First-principles data

When CaHf4Se8 [R-3m] is calculated with r²SCAN+rVV10, the calculated band gap is 0.0 eV.

We ran r2SCAN on Ga4LaSc3 [Pmma, #51] and found that its calculated band gap is 0.0 eV.

We ran r2SCAN on O8P2PbZr [C2/m, #12] and found that its calculated band gap is 4.7 eV.

We ran HSE06 on double perovskite LiO6OsSm2 (remark: 4f levels left out) and found that its calculated band gap is 2.4 eV.

When Cd2B2O5 [P-1] is calculated with HSE06, the calculated band gap is 4.4 eV.

We ran HSE06 on CuTiTeO6 [C2/c] and found that its calculated band gap is 3.5 eV.

We ran r²SCAN+rVV10 on Ba2Bi4Rh3 [Fmmm, #69] and found that its calculated band gap is 0.0 eV.

When BaN3V [P21/m, #11] is calculated with HSE06, the calculated band gap is 0.4 eV.